Calculated properties

(130) InRhMg3 surface in Cmcm / r2SCAN / surface energy: 0.99 J/m²
ZrTl2Te3 in C2/m / r2SCAN+rVV10 / density: 7.45 g/cm³ / energy above competing phases: -1 meV/atom / cohesive energy: 3.74 eV/atom